First-principles data

We ran r2SCAN+rVV10 on ordered SnTe₀.₁₂₅Se₀.₈₇₅ (space group Cm) (same cell size and shape as Sn₈TeS₇) and found that its average nearest-neighbor distance is 2.749 Å and its Se-site bond length averaged over the 3 nearest neighbours is 2.746 Å.